{"formula": "α-cristobalite SiO2(101) slab with 4.9 single Si–OH groups per square nanometer of surface", "case": "reaction O-AlCl2* + H2 → O-AlHCl* + HCl (co-reactant's ligand exchange; following O-H* + AlCl3 → O-AlCl2* + HCl; the grafted Al is bonded to one O and one OH of the surface), slab area 1.63 nm² per cell", "xc": "r²SCAN+rVV10", "d(Al–H) of the new bond in the product [Å]": 1.58}